Computed values

## thermal ALD of Ru on Ru(0001) from Ru(CH3)Cp(CO)2, then chd, doses: 10 Pa for 2 s then 100 Pa for 10 s, with 5 s purges, chd: 1,3-cyclohexadiene
a mean-field microkinetic model on optB88-vdW//rev-vdW-DF2 (worse than guessing on published processes) results
remark: this model missed its lab check; the model has no sink for the precursor's carbon, so any that stays limits growth; no growth of Ru, with solid C favoured; that may be false, as this functional puts deposition too far uphill
net growth per cycle (GPC) of Ru at 100 °C: 0.00 atoms/nm²
net growth per cycle (GPC) of Ru at 200 °C: 0.00 atoms/nm²
net growth per cycle (GPC) of Ru at 300 °C: 0.00 atoms/nm²
net growth per cycle (GPC) of Ru at 400 °C: 0.00 atoms/nm²